DFT results

At the PBEsol level, intermetallic NbPd₂ (space group I4/mmm) shows an E_form of -0.40 eV atom⁻¹.

According to r2SCAN+D3(BJ), TaV₂SnS₈ (tantalum vanadium tin sulfide) (space group P2/m) has an E_form of -0.96 eV atom⁻¹.

According to r2SCAN, intermetallic Ba₆Pd₂Zn (space group P3̄1m) has an E_form of -0.32 eV atom⁻¹.

According to PET-OMat-S (machine-learned potential), intermetallic Ta₄Nb (space group I4/m) has an E_form of 0.00 eV atom⁻¹.

According to LDA, TaNb2Mo9 (space group Immm) (remark: doubtful: it includes the strain energy of another functional's geometry) has an E_form of -0.09 eV atom⁻¹.

At the LDA level, CdHgZn₂Te₄ (cadmium mercury zinc telluride) (space group Pm) shows an E_form of -0.30 eV atom⁻¹.

At the BEEF-vdW level, intermetallic Fe₂CoPt (space group I4̄m2) (remark: doubtful: it includes the strain energy of another functional's geometry) shows an E_form of -0.06 eV atom⁻¹.

At the PBEsol level, Na₄TaNb₃Se₆Te₂ (space group Cm) shows an E_form of -0.91 eV atom⁻¹.